{"compound": "Ag3PSe3", "space_group": "R3c", "method": "PET-OMat-S+D3(BJ) (machine-learned potential)", "remark": "doubtful: it relaxed to a cell whose proportions differ from the given one's by over 8%; without LO-TO splitting", "maximum zone-center phonon frequency (no LO-TO splitting) [cm^-1]": 330}
{"compound": "ordered Hf0.5Zr0.5", "space_group": "P-6m2", "system": "+2% biaxial strain in (0001), no Poisson relaxation", "method": "SevenNet-l3i5 (machine-learned potential)", "remark": "without LO-TO splitting", "maximum zone-center phonon frequency (no LO-TO splitting) [cm^-1]": 88}